Calculated properties

| formula | system | method | remark | result |
|---|---|---|---|---|
| alpha-quartz SiO2 | As–O defect pair (As_Si–O_i), charge 0, spin 1/2, about C1 symmetry, nucleus: Si with 4 O at 1.61 to 1.62 Å, 3.02 Å from the atom with the most spin | HSE06 hybrid DFT | the isotropic part lacks core polarization | Si-29 contact hyperfine constant 0.06 MHz; A_dip(²⁹Si) (A∥ = A_iso + 2A_dip) -0.46 MHz |
| amorphous form of InGaZnO4 | In atom (with a share of the trapped electrons; neighbours O at 2.10, 2.18 and 2.29 Å; nearest metal Ga at 2.64 Å; 1.36 Å from the defect) at an O vacancy (charge 0; the missing O was bonded to 1 In, 1 Ga and 1 Zn; nearest metals In at 1.4 Å, Ga at 1.6 Å, Zn at 2.3 Å, Zn at 2.8 Å and Zn at 3.0 Å) | LAK ΔSCF on r²SCAN geometries | not checked against measurements; a learned potential made the glass | In 3d core-level binding energy shift relative to the In average in the defect-free film 0.21 eV |